Calculated properties

Calculations on KHCl₂ [I4/mcm] with rev-vdW-DF2 (remark: doubtful) yield a hole mass (harmonic mean over directions) of 1.348 m_e.
Calculations on ZnSnN₂ [Pna2₁] (cell parameters taken from ZnGeN₂) with DFT (r2SCAN) yield a hole mass (harmonic mean over directions) of 0.337 m_e.